{"formula": "orthorhombic Cu2HgSnS4", "sg": "Pmn21", "xc": "DFT (PBE)", "density [g/cm³]": 5.421, "mean distance to the nearest neighbour [Å]": 2.373, "lattice constant a [Å]": 7.936, "lattice constant b [Å]": 6.817, "lattice constant c [Å]": 6.507, "shortest distance from Hg to another atom [Å]": 2.595, "lab value": "Cu2HgSnS4 (tetragonal, I-42m): density = 5.56 g/cm³ (experimental density)"}
{"formula": "hexagonal ordered YGa0.5Al0.5O3", "sg": "P-6m2", "xc": "DFT (PBEsol)", "volume [Å³ per atom]": 12.0}